* the reaction Ir(CH2CHCH2)3* → Ir(CH2CHCH2)2(CH2CCH2)* + H* on Ir(111) precovered with 1.9 CH2CHCH2 per nm², 1.61 nm² cell: rev-vdW-DF2 (remark: this method missed its lab check on clean surfaces' barriers) E_a from the adsorbed reactant 0.37 eV